Calculated properties

At the ωB97M-V/SMD//B3LYP-D4 with no outer waters level, aqueous [Ag(C2HO4)(H2O)2] (distorted T-shaped, singlet, ligand bound by 1 carboxyl O, protonated at carboxyl O; ligand, in any protonation state: oxalate) shows a Wiberg bond order between silver and the coordinated carboxyl oxygen of 0.18, a lowest Ag–OH2 Wiberg bond index of 0.07 and a largest Ag–water Wiberg bond order of 0.16.